| compound | space group | method | density of states within about 0.4 eV of the Fermi level [states/eV per atom] |
|---|---|---|---|
| HfCoNiGa | Imm2 | AM05 | 0.794 |